First-principles data

* Ru(0001), with a quarter layer of O in hcp hollows (2×2), surface Ru atom (bonded to 9 Ru, and to N of the adsorbate; 1.1 Å below the adsorbate-free surface's top heavy atom) beside intact adsorbed HNEtMe, coverage 0.99 per nm²: r²SCAN+rVV10 length of the shortest ruthenium–ruthenium bond 2.61 angstrom, longest Ru–Ru bond length 2.73 angstrom, Ru–N bond length to the adsorbate 2.28 angstrom